Calculated properties

formula, symmetry, theory, result
Eu4O19Os6, I23, r2SCAN meta-GGA, number of electrons in occupied 2p states per O atom 4.8; occupied O 2p band centre relative to EF -4.69 eV
C16H13Br4N, P-1, r2SCAN+rVV10, number of electrons in occupied 2p states per C atom 2.8; DOS-weighted average of E − E_VBM over occupied C 2p states -5.29 eV; number of electrons in occupied 1s states per H atom 0.7; DOS-weighted average of E − E_VBM over occupied H 1s states -5.67 eV; number of electrons in occupied 2p states per N atom 3.2; DOS-weighted average of E − E_VBM over occupied N 2p states -5.93 eV
manganese dihydrogen diphosphate, C2/c, r2SCAN+U, number of electrons in occupied 2p states per O atom 5.1; DOS-weighted average of E − E_VBM over occupied O 2p states -4.38 eV
Cs3K2O6U, C2/m, r2SCAN meta-GGA, number of electrons in occupied 5f states per U atom 2.5; occupied U 5f band centre relative to EF -1.51 eV; number of electrons in occupied 2p states per O atom 4.8; occupied O 2p band centre relative to EF -1.47 eV
Pb8Ti8O23, Pm, r2SCAN+U, number of electrons in occupied 6s states per Pb atom 1.8; DOS-weighted average of E − E_VBM over occupied Pb 6s states -7.76 eV; number of electrons in occupied 6p states per Pb atom 1.0; DOS-weighted average of E − E_VBM over occupied Pb 6p states -5.50 eV; number of electrons in occupied 3d states per Ti atom 2.0; DOS-weighted average of E − E_VBM over occupied Ti 3d states -5.60 eV
CaO12P4Tl2, I-4, r2SCAN meta-GGA, number of electrons in occupied 2p states per O atom 5.0; DOS-weighted average of E − E_VBM over occupied O 2p states -3.23 eV
AlB4Cr, Immm, r2SCAN meta-GGA, number of electrons in occupied 3d states per Cr atom 5.0; occupied Cr 3d band centre relative to EF -2.83 eV; number of electrons in occupied 3p states per Al atom 1.4; occupied Al 3p band centre relative to EF -8.92 eV; number of electrons in occupied 2p states per B atom 2.7; occupied B 2p band centre relative to EF -5.91 eV
NaCuScTe3, P21/m, r2SCAN+rVV10, number of electrons in occupied 5p states per Te atom 4.7; occupied Te 5p band centre relative to EF -2.17 eV
ErPrS3, P2_1/m, r2SCAN meta-GGA, number of electrons in occupied 5d states per Pr atom 1.8; number of electrons in occupied 5d states per Er atom 1.8; number of electrons in occupied 3p states per S atom 4.7; DOS-weighted average of E − E_VBM over occupied S 3p states -2.19 eV
ordered Mg0.5Zn0.5Cu, P4/mmm, r2SCAN meta-GGA, number of electrons in occupied 3d states per Cu atom 9.8; occupied Cu 3d band centre relative to EF -3.30 eV; number of electrons in occupied 3d states per Zn atom 10; occupied Zn 3d band centre relative to EF -7.65 eV
AuGaPdTi, F-43m, r2SCAN meta-GGA, number of electrons in occupied 3d states per Ti atom 2.8; occupied Ti 3d band centre relative to EF -2.23 eV; number of electrons in occupied 4d states per Pd atom 9.3; occupied Pd 4d band centre relative to EF -3.50 eV; number of electrons in occupied 5d states per Au atom 9.5; occupied Au 5d band centre relative to EF -5.61 eV
C9H10N4O4, P-1, r2SCAN+rVV10, number of electrons in occupied 2p states per N atom 2.6; DOS-weighted average of E − E_VBM over occupied N 2p states -6.25 eV
ilmenite NiTiO3, R-3, r2SCAN+U, number of electrons in occupied 3d states per Ni atom 8.2; DOS-weighted average of E − E_VBM over occupied Ni 3d states -2.41 eV; number of electrons in occupied 3d states per Ti atom 1.9; DOS-weighted average of E − E_VBM over occupied Ti 3d states -3.26 eV; number of electrons in occupied 2p states per O atom 5.0; DOS-weighted average of E − E_VBM over occupied O 2p states -2.73 eV
Br3Cl4Cs3Ge2, Imm2, r2SCAN+rVV10, number of electrons in occupied 5p states per Cs atom 6.0; DOS-weighted average of E − E_VBM over occupied Cs 5p states -8.47 eV; number of electrons in occupied 4s states per Ge atom 1.9; DOS-weighted average of E − E_VBM over occupied Ge 4s states -6.85 eV; number of electrons in occupied 4p states per Ge atom 1.7; number of electrons in occupied 4p states per Br atom 5.5
AsC2Nb3, P6_3/mmc, r2SCAN meta-GGA, number of electrons in occupied 4d states per Nb atom 4.1; number of electrons in occupied 2p states per C atom 3.2; occupied C 2p band centre relative to EF -4.78 eV; number of electrons in occupied 4s states per As atom 1.5; occupied As 4s band centre relative to EF -12.00 eV; number of electrons in occupied 4p states per As atom 3.5
AuI4KO12, C2, r2SCAN meta-GGA, number of electrons in occupied 3p states per K atom 6.0; DOS-weighted average of E − E_VBM over occupied K 3p states -10.87 eV; number of electrons in occupied 5d states per Au atom 8.8; DOS-weighted average of E − E_VBM over occupied Au 5d states -3.34 eV; number of electrons in occupied 5p states per I atom 2.3; DOS-weighted average of E − E_VBM over occupied I 5p states -4.84 eV
ordered Rb2.5K0.5Bi, P-6m2, r2SCAN+rVV10, number of electrons in occupied 4p states per Rb atom 6.0; DOS-weighted average of E − E_VBM over occupied Rb 4p states -12.36 eV; number of electrons in occupied 3p states per K atom 6.0; DOS-weighted average of E − E_VBM over occupied K 3p states -15.00 eV; number of electrons in occupied 6s states per Bi atom 1.8; DOS-weighted average of E − E_VBM over occupied Bi 6s states -9.01 eV
AsBaPt, I4_1md, r2SCAN+rVV10, number of electrons in occupied 4p states per As atom 4.1; occupied As 4p band centre relative to EF -2.94 eV
Ag2La2Si3, Cmcm, r2SCAN meta-GGA, number of electrons in occupied 3p states per Si atom 3.0; occupied Si 3p band centre relative to EF -3.01 eV
CNbPTi, P-6m2, r2SCAN meta-GGA, number of electrons in occupied 3d states per Ti atom 2.8; occupied Ti 3d band centre relative to EF -2.94 eV; number of electrons in occupied 4d states per Nb atom 4.1; number of electrons in occupied 2p states per C atom 3.3; occupied C 2p band centre relative to EF -3.92 eV; number of electrons in occupied 3p states per P atom 3.7
dizirconium carbide, P4_2/mnm, r2SCAN meta-GGA, number of electrons in occupied 4d states per Zr atom 2.9; occupied Zr 4d band centre relative to EF -1.85 eV; number of electrons in occupied 2p states per C atom 3.3; occupied C 2p band centre relative to EF -2.90 eV
Co2CrFe3O24P6, R3, r2SCAN+U, number of electrons in occupied 3p states per P atom 1.0; DOS-weighted average of E − E_VBM over occupied P 3p states -5.31 eV; number of electrons in occupied 2p states per O atom 5.1; DOS-weighted average of E − E_VBM over occupied O 2p states -3.14 eV
GaNi2Zn2, C2/m, r2SCAN meta-GGA, number of electrons in occupied 4p states per Ga atom 3.0; occupied Ga 4p band centre relative to EF -4.48 eV
BaRh3As2, C2/m, r2SCAN meta-GGA, number of electrons in occupied 4p states per As atom 3.7; occupied As 4p band centre relative to EF -4.20 eV
C7H3Br2NO5, P21/c, r2SCAN+rVV10, number of electrons in occupied 2p states per N atom 1.8; DOS-weighted average of E − E_VBM over occupied N 2p states -8.34 eV; number of electrons in occupied 4p states per Br atom 5.0; DOS-weighted average of E − E_VBM over occupied Br 4p states -2.31 eV
WC-type molybdenum monocarbide, -, r2SCAN meta-GGA, number of electrons in occupied 4d states per Mo atom 4.9; occupied Mo 4d band centre relative to EF -3.48 eV; number of electrons in occupied 2p states per C atom 3.2; occupied C 2p band centre relative to EF -3.83 eV
Na4LiCe3O8, R-3m, r2SCAN+U, number of electrons in occupied 5d states per Ce atom 1.4; occupied Ce 5d band centre relative to EF -4.40 eV; number of electrons in occupied 4f states per Ce atom 0.9; occupied Ce 4f band centre relative to EF -2.12 eV; number of electrons in occupied 2p states per O atom 4.9; occupied O 2p band centre relative to EF -3.63 eV
KVO2(SO4)·3H2O, P2_1, r2SCAN meta-GGA, number of electrons in occupied 3p states per S atom 1.2; DOS-weighted average of E − E_VBM over occupied S 3p states -6.00 eV; number of electrons in occupied 2p states per O atom 4.9; DOS-weighted average of E − E_VBM over occupied O 2p states -2.66 eV
AuP10, P-1, r2SCAN+rVV10, number of electrons in occupied 5d states per Au atom 9.6; DOS-weighted average of E − E_VBM over occupied Au 5d states -4.80 eV; number of electrons in occupied 3p states per P atom 3.4; DOS-weighted average of E − E_VBM over occupied P 3p states -4.59 eV
Al3Au8, R-3c, r2SCAN meta-GGA, number of electrons in occupied 5d states per Au atom 9.7; occupied Au 5d band centre relative to EF -5.17 eV; number of electrons in occupied 3p states per Al atom 2.6; occupied Al 3p band centre relative to EF -4.51 eV
AgClCs2F8, Immm, r2SCAN meta-GGA, number of electrons in occupied 5p states per Cs atom 6.0; DOS-weighted average of E − E_VBM over occupied Cs 5p states -5.03 eV; number of electrons in occupied 4d states per Ag atom 8.9; DOS-weighted average of E − E_VBM over occupied Ag 4d states -3.42 eV; number of electrons in occupied 3p states per Cl atom 3.5; DOS-weighted average of E − E_VBM over occupied Cl 3p states -4.34 eV
Cl6CsNpPb, Imma, r2SCAN+U, number of electrons in occupied 5f states per Np atom 4.2; DOS-weighted average of E − E_VBM over occupied Np 5f states -0.32 eV; number of electrons in occupied 3p states per Cl atom 5.5; DOS-weighted average of E − E_VBM over occupied Cl 3p states -3.05 eV